Simulation summary

amorphous SiO2 with 4.1 OH per nm², band of the torsion of OH bonded to Si (mixed with the rock of CH2 bonded to C and N; the higher in wavenumber of 2 such; one mode per cell) at the reacting site after the step O-H* + SiMe3(NC4H8) → O-SiMe2(NC4H8)* + CH4, 1.5 nm² cell by r2SCAN+rVV10 (remark: one small patch, and a learned potential made the glass; the product may have lower forms) → portion of the band attributable to the stated motion 46 %